r2SCAN run on MgYNi2Si2(10-10) surface (P-3m1, no. 164), 10.5 Å film finished: surface energy σ = 2.09 J m⁻²
AM05 run on MoGe2(0001) surface (P6_222, no. 180), 9.0 Å film (remark: doubtful: it includes the strain energy of another functional's geometry) finished: surface energy σ = 1.63 J m⁻²
PET-OMat-S (machine-learned potential) run on BaPdIn (C2/m), (001) surface, 11.4 Å film finished: surface energy σ = 0.30 J m⁻²
HSE06 run on VPtGa(110) surface (I4mm, no. 107), 5.9 Å film (remark: doubtful: it includes the strain energy of another functional's geometry) finished: surface energy σ = 1.86 J m⁻²
r2SCAN run on CaNiSi3 (I4mm), (100) surface, 8.1 Å film finished: surface energy σ = 1.04 J m⁻²
MS-PBEl run on SrNbIr(100) surface (P4/nmm, no. 129), 4.5 Å film (remark: doubtful: it includes the strain energy of another functional's geometry) finished: surface energy σ = 1.23 J m⁻²
SevenNet-0 (machine-learned potential) run on BaSr2Pd2(100) surface (Cmc2_1, no. 36), 6.7 Å film finished: surface energy σ = 0.35 J m⁻²
r2SCAN run on NbV4Mn5(101) surface (P4/mmm, no. 123), 11.3 Å film finished: surface energy σ = 3.57 J m⁻²